Calculated properties

Within r²SCAN+rVV10, RbMnSe2 in I-4m2 is found to have a free-carrier plasma frequency of 2.32 eV, an rms electron group velocity at E_F of 3.71 ×10⁵ m/s, a bulk resistivity × electron mean free path of 35.0 ×10⁻¹⁶ Ω m², an ω_p,min of 1.31 eV, a maximum plasma frequency of 2.68 eV and a product of bulk resistivity and mean free path (ρ_0λ) along the optimal axis of 26.1 ×10⁻¹⁶ Ω m². Within DFT-r2SCAN, Co19Si8B4 in C2 is found to have a free-carrier plasma frequency of 1.80 eV, an rms electron group velocity at E_F of 2.10 ×10⁵ m/s, a bulk resistivity × electron mean free path of 36.8 ×10⁻¹⁶ Ω m², an ω_p,min of 1.32 eV, a maximum plasma frequency of 2.47 eV and a product of bulk resistivity and mean free path (ρ_0λ) along the optimal axis of 23.2 ×10⁻¹⁶ Ω m². Within DFT-r2SCAN, Ca2CuIn3 in Cm is found to have a free-carrier plasma frequency of 3.96 eV, an rms electron group velocity at E_F of 5.97 ×10⁵ m/s, a bulk resistivity × electron mean free path of 20.6 ×10⁻¹⁶ Ω m², an ω_p,min of 3.44 eV, a maximum plasma frequency of 4.48 eV and a product of bulk resistivity and mean free path (ρ_0λ) along the optimal axis of 16.8 ×10⁻¹⁶ Ω m². Within DFT-r2SCAN, AgZn4Al in C2/c is found to have a free-carrier plasma frequency of 7.01 eV, an rms electron group velocity at E_F of 11.4 ×10⁵ m/s, a bulk resistivity × electron mean free path of 12.3 ×10⁻¹⁶ Ω m², an ω_p,min of 6.76 eV, a maximum plasma frequency of 7.42 eV and a product of bulk resistivity and mean free path (ρ_0λ) along the optimal axis of 11.3 ×10⁻¹⁶ Ω m². Ta3Te4Se2 in C2/m was studied in r²SCAN+rVV10, where its free-carrier plasma frequency equals 2.28 eV, its rms electron group velocity at E_F equals 3.82 ×10⁵ m/s, its bulk resistivity × electron mean free path equals 39.3 ×10⁻¹⁶ Ω m², its ω_p,min equals 1.19 eV, its maximum plasma frequency equals 3.40 eV and its product of bulk resistivity and mean free path (ρ_0λ) along the optimal axis equals 18.9 ×10⁻¹⁶ Ω m². Within r²SCAN+U, CrP4O12 in C2/c is found to have a free-carrier plasma frequency of 0.42 eV, an rms electron group velocity at E_F of 1.28 ×10⁵ m/s, a bulk resistivity × electron mean free path of 395 ×10⁻¹⁶ Ω m², an ω_p,min of 0.12 eV, a maximum plasma frequency of 0.70 eV and a product of bulk resistivity and mean free path (ρ_0λ) along the optimal axis of 149 ×10⁻¹⁶ Ω m². MnPd6Al5 in Cmmm was studied in DFT-r2SCAN, where its free-carrier plasma frequency equals 5.80 eV, its rms electron group velocity at E_F equals 7.61 ×10⁵ m/s, its bulk resistivity × electron mean free path equals 11.6 ×10⁻¹⁶ Ω m², its ω_p,min equals 5.27 eV, its maximum plasma frequency equals 6.50 eV and its product of bulk resistivity and mean free path (ρ_0λ) along the optimal axis equals 9.44 ×10⁻¹⁶ Ω m². PdGaAl in F-43m was studied in DFT-r2SCAN, where its free-carrier plasma frequency equals 8.74 eV, its rms electron group velocity at E_F equals 11.9 ×10⁵ m/s and its bulk resistivity × electron mean free path equals 7.81 ×10⁻¹⁶ Ω m². Within r²SCAN+rVV10, antiperovskite La3SnN is found to have a free-carrier plasma frequency of 4.13 eV, an rms electron group velocity at E_F of 5.28 ×10⁵ m/s and a bulk resistivity × electron mean free path of 15.2 ×10⁻¹⁶ Ω m². Y3NiGa3Ge2 in P-62m was studied in DFT-r2SCAN, where its free-carrier plasma frequency equals 3.37 eV, its rms electron group velocity at E_F equals 4.37 ×10⁵ m/s, its bulk resistivity × electron mean free path equals 20.6 ×10⁻¹⁶ Ω m², its ω_p,min equals 3.37 eV, its maximum plasma frequency equals 3.39 eV and its product of bulk resistivity and mean free path (ρ_0λ) along the optimal axis equals 19.5 ×10⁻¹⁶ Ω m². Ca3Mg7Sn4 in C2/m was studied in DFT-r2SCAN, where its free-carrier plasma frequency equals 2.21 eV, its rms electron group velocity at E_F equals 3.83 ×10⁵ m/s, its bulk resistivity × electron mean free path equals 41.9 ×10⁻¹⁶ Ω m², its ω_p,min equals 1.91 eV, its maximum plasma frequency equals 2.46 eV and its product of bulk resistivity and mean free path (ρ_0λ) along the optimal axis equals 37.3 ×10⁻¹⁶ Ω m². Ta4C3 in C2/m was studied in DFT-r2SCAN, where its free-carrier plasma frequency equals 4.48 eV, its rms electron group velocity at E_F equals 5.35 ×10⁵ m/s, its bulk resistivity × electron mean free path equals 14.1 ×10⁻¹⁶ Ω m², its ω_p,min equals 3.69 eV, its maximum plasma frequency equals 5.23 eV and its product of bulk resistivity and mean free path (ρ_0λ) along the optimal axis equals 10.3 ×10⁻¹⁶ Ω m². LaY2Cu4Ga2 in C2/m was studied in DFT-r2SCAN, where its free-carrier plasma frequency equals 3.62 eV, its rms electron group velocity at E_F equals 3.61 ×10⁵ m/s, its bulk resistivity × electron mean free path equals 14.9 ×10⁻¹⁶ Ω m², its ω_p,min equals 2.88 eV, its maximum plasma frequency equals 4.44 eV and its product of bulk resistivity and mean free path (ρ_0λ) along the optimal axis equals 11.3 ×10⁻¹⁶ Ω m². Within DFT-r2SCAN, Pd3Zn8 in C2/m is found to have a free-carrier plasma frequency of 6.50 eV, an rms electron group velocity at E_F of 9.71 ×10⁵ m/s, a bulk resistivity × electron mean free path of 11.8 ×10⁻¹⁶ Ω m², an ω_p,min of 5.22 eV, a maximum plasma frequency of 7.23 eV and a product of bulk resistivity and mean free path (ρ_0λ) along the optimal axis of 9.75 ×10⁻¹⁶ Ω m². BiSc4TeSe2 in P2/m was studied in DFT-r2SCAN, where its free-carrier plasma frequency equals 3.22 eV, its rms electron group velocity at E_F equals 4.23 ×10⁵ m/s, its bulk resistivity × electron mean free path equals 21.5 ×10⁻¹⁶ Ω m², its ω_p,min equals 2.42 eV, its maximum plasma frequency equals 3.60 eV and its product of bulk resistivity and mean free path (ρ_0λ) along the optimal axis equals 17.6 ×10⁻¹⁶ Ω m². Within DFT-r2SCAN, Y4ZnC2S in P-6m2 is found to have a free-carrier plasma frequency of 2.06 eV, an rms electron group velocity at E_F of 5.01 ×10⁵ m/s, a bulk resistivity × electron mean free path of 62.8 ×10⁻¹⁶ Ω m², an ω_p,min of 0.10 eV, a maximum plasma frequency of 2.52 eV and a product of bulk resistivity and mean free path (ρ_0λ) along the optimal axis of 42.0 ×10⁻¹⁶ Ω m². Within DFT-r2SCAN, ZrAu2Zn in Fm-3m is found to have a free-carrier plasma frequency of 5.67 eV, an rms electron group velocity at E_F of 7.75 ×10⁵ m/s and a bulk resistivity × electron mean free path of 12.3 ×10⁻¹⁶ Ω m². Within DFT-r2SCAN, La2IrPdP2 in P-6m2 is found to have a free-carrier plasma frequency of 3.43 eV, an rms electron group velocity at E_F of 5.30 ×10⁵ m/s, a bulk resistivity × electron mean free path of 24.4 ×10⁻¹⁶ Ω m², an ω_p,min of 1.16 eV, a maximum plasma frequency of 4.12 eV and a product of bulk resistivity and mean free path (ρ_0λ) along the optimal axis of 17.2 ×10⁻¹⁶ Ω m². CaSc5Bi6 in C2/m was studied in r²SCAN+rVV10, where its free-carrier plasma frequency equals 2.86 eV, its rms electron group velocity at E_F equals 6.70 ×10⁵ m/s, its bulk resistivity × electron mean free path equals 42.0 ×10⁻¹⁶ Ω m², its ω_p,min equals 2.85 eV, its maximum plasma frequency equals 2.89 eV and its product of bulk resistivity and mean free path (ρ_0λ) along the optimal axis equals 41.6 ×10⁻¹⁶ Ω m². Within DFT-r2SCAN, Mg2Ni3Ga in P6_3/mmc is found to have a free-carrier plasma frequency of 4.74 eV, an rms electron group velocity at E_F of 5.10 ×10⁵ m/s, a bulk resistivity × electron mean free path of 11.5 ×10⁻¹⁶ Ω m², an ω_p,min of 3.51 eV, a maximum plasma frequency of 6.53 eV and a product of bulk resistivity and mean free path (ρ_0λ) along the optimal axis of 6.19 ×10⁻¹⁶ Ω m². Within DFT-r2SCAN, AgSn2 in I4/mmm is found to have a free-carrier plasma frequency of 7.83 eV, an rms electron group velocity at E_F of 11.9 ×10⁵ m/s, a bulk resistivity × electron mean free path of 10.4 ×10⁻¹⁶ Ω m², an ω_p,min of 6.29 eV, a maximum plasma frequency of 8.50 eV and a product of bulk resistivity and mean free path (ρ_0λ) along the optimal axis of 9.12 ×10⁻¹⁶ Ω m². V6W5Ru in Immm was studied in DFT-r2SCAN, where its free-carrier plasma frequency equals 6.32 eV, its rms electron group velocity at E_F equals 6.66 ×10⁵ m/s, its bulk resistivity × electron mean free path equals 8.61 ×10⁻¹⁶ Ω m², its ω_p,min equals 6.07 eV, its maximum plasma frequency equals 6.63 eV and its product of bulk resistivity and mean free path (ρ_0λ) along the optimal axis equals 7.93 ×10⁻¹⁶ Ω m². Sr2Au7Zn12 in P-6 was studied in DFT-r2SCAN, where its free-carrier plasma frequency equals 4.48 eV, its rms electron group velocity at E_F equals 6.63 ×10⁵ m/s, its bulk resistivity × electron mean free path equals 17.9 ×10⁻¹⁶ Ω m², its ω_p,min equals 3.84 eV, its maximum plasma frequency equals 5.55 eV and its product of bulk resistivity and mean free path (ρ_0λ) along the optimal axis equals 11.7 ×10⁻¹⁶ Ω m². Within DFT-r2SCAN, YRhPdSn in F-43m is found to have a free-carrier plasma frequency of 5.08 eV, an rms electron group velocity at E_F of 5.59 ×10⁵ m/s and a bulk resistivity × electron mean free path of 11.1 ×10⁻¹⁶ Ω m². PdAg5Au2 in Cm was studied in DFT-r2SCAN, where its free-carrier plasma frequency equals 6.65 eV, its rms electron group velocity at E_F equals 11.0 ×10⁵ m/s, its bulk resistivity × electron mean free path equals 12.7 ×10⁻¹⁶ Ω m², its ω_p,min equals 6.45 eV, its maximum plasma frequency equals 6.97 eV and its product of bulk resistivity and mean free path (ρ_0λ) along the optimal axis equals 11.7 ×10⁻¹⁶ Ω m². Tb3Tl5 in Cmcm was studied in DFT-r2SCAN, where its free-carrier plasma frequency equals 3.14 eV, its rms electron group velocity at E_F equals 4.66 ×10⁵ m/s, its bulk resistivity × electron mean free path equals 24.8 ×10⁻¹⁶ Ω m², its ω_p,min equals 2.95 eV, its maximum plasma frequency equals 3.27 eV and its product of bulk resistivity and mean free path (ρ_0λ) along the optimal axis equals 23.5 ×10⁻¹⁶ Ω m². Cs3Cd4F12 in Im-3m was studied in DFT-r2SCAN, where its free-carrier plasma frequency equals 1.77 eV, its rms electron group velocity at E_F equals 2.55 ×10⁵ m/s and its bulk resistivity × electron mean free path equals 40.7 ×10⁻¹⁶ Ω m². Within DFT-r2SCAN, HfZr2Pd2Cu2As4 in Pm is found to have a free-carrier plasma frequency of 2.12 eV, an rms electron group velocity at E_F of 2.82 ×10⁵ m/s, a bulk resistivity × electron mean free path of 33.1 ×10⁻¹⁶ Ω m², an ω_p,min of 1.92 eV, a maximum plasma frequency of 2.40 eV and a product of bulk resistivity and mean free path (ρ_0λ) along the optimal axis of 27.8 ×10⁻¹⁶ Ω m². ZrNiAs2 in P4/nmm was studied in DFT-r2SCAN, where its free-carrier plasma frequency equals 4.30 eV, its rms electron group velocity at E_F equals 6.37 ×10⁵ m/s, its bulk resistivity × electron mean free path equals 18.3 ×10⁻¹⁶ Ω m², its ω_p,min equals 2.74 eV, its maximum plasma frequency equals 4.90 eV and its product of bulk resistivity and mean free path (ρ_0λ) along the optimal axis equals 14.4 ×10⁻¹⁶ Ω m². Within DFT-r2SCAN, Ti4CuInN2 in P-6m2 is found to have a free-carrier plasma frequency of 3.09 eV, an rms electron group velocity at E_F of 2.97 ×10⁵ m/s, a bulk resistivity × electron mean free path of 16.7 ×10⁻¹⁶ Ω m², an ω_p,min of 2.31 eV, a maximum plasma frequency of 3.41 eV and a product of bulk resistivity and mean free path (ρ_0λ) along the optimal axis of 13.6 ×10⁻¹⁶ Ω m². Within DFT-r2SCAN, Pt12AgGa3 in P4/mmm is found to have a free-carrier plasma frequency of 4.16 eV, an rms electron group velocity at E_F of 3.21 ×10⁵ m/s, a bulk resistivity × electron mean free path of 10.3 ×10⁻¹⁶ Ω m², an ω_p,min of 3.36 eV, a maximum plasma frequency of 4.50 eV and a product of bulk resistivity and mean free path (ρ_0λ) along the optimal axis of 8.86 ×10⁻¹⁶ Ω m². Pd5Sn in Cmme was studied in DFT-r2SCAN, where its free-carrier plasma frequency equals 3.72 eV, its rms electron group velocity at E_F equals 4.20 ×10⁵ m/s, its bulk resistivity × electron mean free path equals 17.1 ×10⁻¹⁶ Ω m², its ω_p,min equals 3.62 eV, its maximum plasma frequency equals 3.87 eV and its product of bulk resistivity and mean free path (ρ_0λ) along the optimal axis equals 16.2 ×10⁻¹⁶ Ω m².